Simulation summary

SrTiO3–CaZrO3 perovskite superlattice with (111) orientation, 2 and 2 cation planes in turn, stress-free, space group R3 / r2SCAN+rVV10 (remark: not checked against measurements) / mean bond length of Sr: 2.708 Å / shortest bond of Sr: 2.512 Å / effective coordination number of Sr: 9.7 / largest displacement of Sr from its ideal site: 0.13 Å / mean bond length of Ca: 2.396 Å / shortest bond of Ca: 2.307 Å
perovskite SrTiO3:Mg (1 Mg_Sr per 8 f.u.), stress-free, space group Amm2 / r2SCAN+rVV10 (remark: not checked against measurements) / mean bond length of Sr: 2.701 Å / shortest bond of Sr: 2.466 Å / effective coordination number of Sr: 10.6 / largest displacement of Sr from its ideal site: 0.19 Å / mean bond length of Mg: 2.096 Å / shortest bond of Mg: 2.090 Å